| formula | symmetry | system | theory | result |
|---|---|---|---|---|
| trigonal NbWV2S8 | P3m1 | Li_i^×, 36-site supercell, all Δμ = 0 relative to the elemental phases | r²SCAN+D3(BJ) | E_f -2.38 eV |
| Hf3Ti2S2Se8 | C2/m | sheet, 2 layers | r²SCAN+D3(BJ) | calculated bandgap 0.30 eV |
| hexagonal VGaO3 | P63/mmc | (10-10) face, 5.5 Å thin film | HSE | magnetization M 0.40 μB/atom |
| MgZrCu4 | F-43m | - | GGA-PBEsol | DOS within ~0.4 eV of EF 0.488 states/eV per atom |